DFT results

Formula	System	Functional	net spin magnetization summed over all Al sites [electrons]	net spin magnetization summed over all N sites [electrons]	net spin magnetization summed over all Sr sites [electrons]
AlN	Sr_Al defect, q = +1, S = 1, approx. Cs point group	DD-PBE0 on HSE06 geometries	0.00	1.90	0.11